HISS run on CsVSe3 [C2221] finished: calculated band gap = 0.0 eV
HSE06 hybrid DFT run on orthorhombic CuInS2(010) surface [Pna2_1, orthorhombic], d_slab = 11.6 Å finished: calculated band gap = 1.8 eV [measured: bulk CuInS2 (chalcopyrite, I-42d): band gap 1.53 eV (300 K)]
HSE06 hybrid DFT run on CsNa2TaS4 [I-42m], (100) surface, 7.2 Å film finished: calculated band gap = 3.7 eV
r2SCAN meta-GGA run on hexagonal Ba2AuCuAs2 [P-6m2, hexagonal] finished: calculated band gap = 0.0 eV
HSE06 hybrid DFT run on monoclinic YWO4(010) surface [C2/c, monoclinic], d_slab = 16.4 Å finished: calculated band gap = 0.0 eV
HSEsol run on tetragonal TiSiO4 [I4_1/a, tetragonal] finished: calculated band gap = 4.1 eV
HSE06 hybrid DFT run on hexagonal BeHfSi(11-20) surface [P6_3/mmc, hexagonal], d_slab = 9.2 Å finished: calculated band gap = 0.0 eV
HSE12s run on cubic MnGa12 [Im-3, cubic] finished: calculated band gap = 0.0 eV
HSE06 hybrid DFT run on monoclinic AlGaNb2O8 [Cm, monoclinic] finished: calculated band gap = 5.1 eV
HSE06 hybrid DFT run on tetragonal Sc4SiTe3(100) surface [I4/mmm, tetragonal], d_slab = 11.4 Å finished: calculated band gap = 0.0 eV
HSE06 hybrid DFT run on FePt8, (100)-cut slab, approximately 8 Å thick, {110} in cubic notation, with silver replacing the outermost platinum finished: calculated band gap = 0.0 eV
HSE06 hybrid DFT run on tetragonal PtAu4(101) surface [I4/m, tetragonal], d_slab = 10.3 Å finished: calculated band gap = 0.0 eV
HSE06 hybrid DFT run on tetragonal Hf3Au5(110) surface [P4/mmm, tetragonal], d_slab = 12.4 Å finished: calculated band gap = 0.0 eV
DFT (PBEsol) run on orthorhombic LaNiRuGe2 [F222, orthorhombic] finished: calculated band gap = 0.0 eV
HSE06 hybrid DFT run on orthorhombic Ba6Mg5Ag(010) surface [Cmmm, orthorhombic], d_slab = 9.0 Å finished: calculated band gap = 0.0 eV
HSE12s run on CuCd2GaS4 [I-42m] finished: calculated band gap = 2.2 eV
r2SCAN meta-GGA run on SrSiAs2O8, (100)-cut slab, ≈12-Å-thick layer with the outermost O substituted by Se, indices in the ordered crystal's lattice basis finished: calculated band gap = 0.0 eV
r2SCAN meta-GGA run on BaSrTe2 [R-3m] finished: calculated band gap = 2.0 eV
HSE06 hybrid DFT run on Sc2SnN, (11-20)-cut slab, ≈10-Å-thick layer with the outermost Sc substituted by Y, indices in the ordered crystal's lattice basis finished: calculated band gap = 0.0 eV
DFT (PBEsol) run on tetragonal Mg3La4Sc(110) surface [P4/mmm, tetragonal], d_slab = 11.0 Å finished: calculated band gap = 0.0 eV
DFT (PBEsol) run on LaZnGa3, (100)-cut slab, roughly 9 angstroms thick finished: calculated band gap = 0.0 eV
HSE06 hybrid DFT run on orthorhombic Co3Pt3Ni2(100) surface [Immm, orthorhombic], d_slab = 5.4 Å finished: calculated band gap = 0.0 eV
HSE06 hybrid DFT run on MgPt2Ga [Fmmm] finished: calculated band gap = 0.0 eV
HSE06 hybrid DFT run on monoclinic CoPt3Cu8Al2 [Pm, monoclinic] finished: calculated band gap = 0.0 eV